First-principles data

With PBE0-D3(BJ), we obtain for the gas-phase reaction BiMe2(iBu) → BiMe2 + iBu a length of the Bi-C bond to the dissociating ligand before dissociation of 2.273 Å, a sum of Wiberg-Mayer bond orders to the leaving ligand of 0.92, a relaxed force constant of the breaking bond of 169 N/m, a Bader fragment charge of the leaving ligand before dissociation of -0.29 e and an electronic bond dissociation energy without fragment relaxation of 248 kJ/mol.
With PBE0-D3(BJ), we obtain for the gas-phase reaction BiH2(vinyl) → BiH2 + vinyl a length of the Bi-C bond to the dissociating ligand before dissociation of 2.228 Å, a sum of Wiberg-Mayer bond orders to the leaving ligand of 0.94, a relaxed force constant of the breaking bond of 197 N/m, a Bader fragment charge of the leaving ligand before dissociation of -0.32 e and an electronic bond dissociation energy without fragment relaxation of 266 kJ/mol.